According to r²SCAN, SrPbLa2Ni2Ru2O12 [P1] has an elastic modulus of 172 GPa.

According to r²SCAN, Al2La8LuO24Sc5 [P-1] has an elastic modulus of 223 GPa.

At the r²SCAN level, Al2P2SSi4Zn [R3m] shows an elastic modulus of 133 GPa.

At the r²SCAN level, Na2PbSn4Zn [Cc] shows an elastic modulus of 49 GPa.